Computed values

Within PBEsol ΔSCF on r2SCAN geometries, Au on Cd's site in zinc-blende CdTe in F-43m (charge -1, atom: Te with 1 Au at 2.75 Å and 3 Cd at 2.81 Å, 2.7 Å from the defect) (remark: such values missed their lab check, which had only other elements) is found to have a Te 3d core-level shift relative to the perfect crystal of -0.36 eV.
Within PBEsol ΔSCF on r2SCAN geometries, the C_As–Te_As center in zinc-blende gallium(III) arsenide in F-43m (charge 0, atom: Te with 4 Ga at 2.67 to 2.76 Å, part of the defect) (remark: such values missed their lab check, which had only other elements; one k-point can split like atoms by about 0.3 eV) is found to have a ΔEB(Te 3d) relative to Te_As (q = +1) of -0.29 eV.